Calculated properties

ordered CuBa0.5Sr0.25Ca0.25Bi [C2/m, no. 12] by DFT (PBEsol) → density of states within about 0.4 eV of the Fermi energy 0.203 states/eV per atom, Hill shear modulus 29.34 GPa, VRH-averaged elastic modulus E 72.57 GPa, VRH Poisson's ratio 0.237, speed of sound (longitudinal, polycrystalline) 3.356 km/s, transverse elastic wave velocity in the polycrystal 1.971 km/s
Mn4V3Ge [R-3m, no. 166] by DFT (PBEsol) → density of states within about 0.2 eV of the Fermi energy 0.538 states/eV per atom, spin polarisation near the Fermi level -58.18 %, largest on-site spin moment 0.586 μB